r2SCAN run on K2CuTlF6 (Fm-3m) finished: density = 4.782 g/cm³, mean distance to the nearest neighbour = 2.243 Å, lattice constant a = 8.614 Å, mean distance from the K site to its 12 nearest neighbours = 3.049 Å
PBEsol run on Ge5 Sn1 (Cmmm) finished: density = 6.733 g/cm³, mean distance to the nearest neighbour = 2.908 Å, lattice constant a = 4.423 Å, lattice constant b = 11.92 Å, lattice constant c = 4.510 Å, mean distance from the Ge site to its 12 nearest neighbours = 3.038 Å
r2SCAN run on Ge1 Mg1 Pb2 Te4 (Cmmm) finished: density = 6.796 g/cm³, mean distance to the nearest neighbour = 3.125 Å, lattice constant a = 8.903 Å, lattice constant b = 12.56 Å, lattice constant c = 4.464 Å, mean distance from the Mg site to its 6 nearest neighbours = 3.129 Å
r2SCAN run on Al1 Ga3 P4 (P3m1) finished: density = 3.681 g/cm³, mean distance to the nearest neighbour = 2.360 Å, lattice constant a = 3.846 Å, lattice constant c = 12.68 Å, mean distance from the Al site to its 4 nearest neighbours = 2.363 Å
r2SCAN run on Al4 Nb1 Ni2 Ti1 (Pmm2) finished: density = 5.304 g/cm³, mean distance to the nearest neighbour = 2.533 Å, lattice constant a = 2.955 Å, lattice constant b = 4.313 Å, lattice constant c = 8.995 Å, mean distance from the Nb site to its 12 nearest neighbours = 2.825 Å
PBEsol run on Pt5NiAu4 (P4/mmm) finished: density = 19.74 g/cm³, mean distance to the nearest neighbour = 2.717 Å, lattice constant a = 2.779 Å, lattice constant c = 19.84 Å, mean distance from the Au site to its 12 nearest neighbours = 2.827 Å
r2SCAN run on Hf6 N2 Ti1 Zr1 (P4/mmm), 67% unlike-species pairs, P4/mmm ordering finished: density = 11.48 g/cm³, mean distance to the nearest neighbour = 2.419 Å
PBEsol run on B20 MnSi, ε_biax = -1% in the (110) plane finished: density = 6.207 g/cm³, mean distance to the nearest neighbour = 2.258 Å, shortest distance from Si to its first shell of neighbours = 2.250 Å, longest distance from Si to its first shell of neighbours = 2.786 Å, strain normal to the (110) plane = 0.576 %; vs expt.: unstrained MnSi (cubic, P213): density = 5.98 g/cm³
r2SCAN run on B3AlN3Sb (Pm) finished: density = 3.958 g/cm³, mean distance to the nearest neighbour = 1.616 Å, lattice constant a = 4.939 Å, lattice constant b = 2.789 Å, lattice constant c = 6.809 Å, β of the conventional cell = 93.39 °
r2SCAN run on In1 S1 (F-43m), pressure: 1.5 GPa finished: density = 4.133 g/cm³, mean distance to the nearest neighbour = 2.676 Å, shortest distance from In to another atom = 2.676 Å; vs expt.: In1 S1 (Pnnm) at ambient pressure: density = 5.18 g/cm³
r2SCAN run on Ga1 Hf1 Na1 Te4 (Cm) finished: density = 5.728 g/cm³, mean distance to the nearest neighbour = 2.829 Å, lattice constant a = 15.44 Å, lattice constant b = 4.023 Å, lattice constant c = 7.368 Å, β of the conventional cell = 98.07 °
r2SCAN run on RbSiTe2 (I4/mcm) finished: density = 4.482 g/cm³, mean distance to the nearest neighbour = 2.881 Å, lattice constant a = 8.863 Å, lattice constant c = 6.957 Å, mean distance from the Si site to its 4 nearest neighbours = 2.682 Å
r2SCAN run on Ag1 Bi1 Na2 S4 (P4/n), 33% unlike-species pairs, P-4 ordering finished: density = 4.402 g/cm³, mean distance to the nearest neighbour = 2.537 Å, lattice constant a = 6.986 Å, lattice constant c = 7.591 Å
r2SCAN run on Al2 Hf2 Li1 Ni3 (P3m1) finished: density = 8.486 g/cm³, mean distance to the nearest neighbour = 2.494 Å, lattice constant a = 4.114 Å, lattice constant c = 7.929 Å, mean distance from the Li site to its 11 nearest neighbours = 2.664 Å
PBEsol run on Se1 Sn3 Te2 (Pmmn) finished: density = 6.466 g/cm³, mean distance to the nearest neighbour = 3.008 Å, lattice constant a = 4.369 Å, lattice constant b = 13.08 Å, lattice constant c = 6.203 Å, mean distance from the Sn site to its 6 nearest neighbours = 3.094 Å
r2SCAN run on Ca1 N1 Pb2 Sb1 (P4/mmm) finished: density = 7.901 g/cm³, mean distance to the nearest neighbour = 2.673 Å, lattice constant a = 5.098 Å, lattice constant c = 4.773 Å, mean distance from the Sb site to its 12 nearest neighbours = 3.530 Å
r2SCAN+rVV10 run on SnAs (C2/m) finished: density = 5.756 g/cm³, mean distance to the nearest neighbour = 2.651 Å, lattice constant a = 16.51 Å, lattice constant b = 4.071 Å, lattice constant c = 10.08 Å, β of the conventional cell = 98.20 °
r2SCAN run on C1 Ga4 O4 (Cmc2_1) finished: density = 4.791 g/cm³, mean distance to the nearest neighbour = 1.880 Å, lattice constant a = 5.969 Å, lattice constant b = 8.796 Å, lattice constant c = 9.372 Å, mean distance from the Ga site to its 4 nearest neighbours = 1.909 Å
r2SCAN run on Cs2 Ge1 Sn1 Sr1 Te4 (Cm) finished: density = 4.847 g/cm³, mean distance to the nearest neighbour = 3.106 Å, lattice constant a = 18.98 Å, lattice constant b = 4.434 Å, lattice constant c = 9.673 Å, β of the conventional cell = 117.4 °
PBEsol run on B4 Cr1 Fe1 (P6/mmm) finished: density = 5.730 g/cm³, mean distance to the nearest neighbour = 1.878 Å, lattice constant a = 2.985 Å, lattice constant c = 11.35 Å, mean distance from the Fe site to its 12 nearest neighbours = 2.202 Å
r2SCAN run on Zr2Nb2AlGa (Imma) finished: density = 6.709 g/cm³, mean distance to the nearest neighbour = 2.793 Å, lattice constant a = 5.485 Å, lattice constant b = 5.486 Å, lattice constant c = 30.59 Å
HSE06 run on La2 O6 Pb1 Sr1 (R-3) finished: density = 6.670 g/cm³, mean distance to the nearest neighbour = 2.245 Å, lattice constant a = 6.194 Å, lattice constant c = 15.03 Å, mean distance from the Pb site to its 6 nearest neighbours = 2.179 Å
PBEsol run on Al5 Fe3 (Cmmm) finished: density = 5.062 g/cm³, mean distance to the nearest neighbour = 2.478 Å, lattice constant a = 6.679 Å, lattice constant b = 7.541 Å, lattice constant c = 3.940 Å, mean distance from the Fe site to its 12 nearest neighbours = 2.625 Å
PBEsol run on Co1 Ir1 Nb2 (R-3m) finished: density = 11.99 g/cm³, lattice constant a = 4.395 Å, lattice constant c = 21.70 Å, mean distance from the Nb site to its 8 nearest neighbours = 2.698 Å